Calculated properties

orthorhombic titanium disilicide [Cmcm], C bound to the Ti vacancy, C coordinated by 3 Si and 2 Ti, vacancy formation energy included, C referenced to diamond and removed Ti to elemental Ti
functional: PBEsol on rescaled r²SCAN geometries
remark: not checked against measurements
solution energy without ZPE correction: 4.80 eV